Calculated properties

According to DFT (LDA), ordered HgSe0.4Te0.6 (R3m, no. 160) has a ΔHf of -0.13 eV per atom.

According to PET-OMat-S (machine-learned potential), In3Al3NP5 (P3m1) (at 1.5 GPa) has a V/N of 21.4 Å^3/atom.

At the DFT-PBEsol level, Na2LaScSeS3 (Pm) (remark: without LO-TO splitting) shows an ω_max(Γ) of 274 1/cm.

At the DFT-r2SCAN level, Cs2ThCl4IBr (Cm) shows a ⟨dNN⟩ for Br of 2.861 Å and a ⟨dNN⟩ for I of 3.114 Å.

According to MS1, InMn (P6/mmm, no. 191) (under uniaxial strain of -1% in the [11-20] direction) has a net magnetic moment μ of 1.83 Bohr magnetons per atom.

According to DFT-r2SCAN, C2CaRh2 (Fddd, no. 70) has a ΔHf of -0.03 eV per atom.

At the HISS+SOC level, InSc2Te2Y (P4mm, no. 99) (+0.8% biaxial strain parallel to (001)) shows a V/N of 26.7 Å^3/atom.

At the EAM (force field) level, Ag2Al3Cu (Pm, no. 6) (remark: doubtful: it relaxed to a cell whose proportions differ from the given one's by over 8%) shows a G_VRH of 36.63 GPa, a Hill Young's modulus EH of 99.53 GPa, a Poisson's ratio (Hill) of 0.359, a longitudinal acoustic velocity (polycrystalline average) of 5.161 km/s, a polycrystalline transverse sound velocity of 2.424 km/s and a Debye temperature ΘD from the average sound velocity of 322.4 K.

According to DFT-PBEsol, SiZn2 (Immm, no. 71) has a V/N of 14.7 Å^3/atom.

At the DFT-r2SCAN level, TaAg2Ga3 (P4mm) (remark: doubtful) shows a density of electronic states g(E) within roughly 0.2 eV on either side of the Fermi level of 0.401 states/eV per atom.

At the DFT-r2SCAN level, ordered TcAs1.5P2.5 (P1, no. 1) shows an average electron effective mass of 0.63 m0.

At the DFT-PBEsol level, N2Pt (Pa-3, no. 205) (under uniaxial strain of +1.5% in the [001] direction) shows a softest optical mode frequency at q = 0 (negative if unstable) of 176.2 1/cm, a mean high-frequency relative permittivity of 19.12 and an isotropically averaged refractive index n(λ → ∞) of 4.372.

According to TM, Zr4BN3 (Pm-3m) has a density of electronic states g(E) within roughly 0.2 eV on either side of the Fermi level of 0.325 states/eV per atom.

At the DFT-PBEsol level, AsAuPb (R3m, no. 160) shows a V/N of 31.6 Å^3/atom.

At the PET-OMAD-S (machine-learned potential) level, BaTeSe2 (P4mm) shows a compression modulus of 37 GPa.

According to MACE-MPA-0 (machine-learned potential), ordered Ta0.5Nb0.5WC (P3m1, no. 156) has a compression modulus of 276 GPa.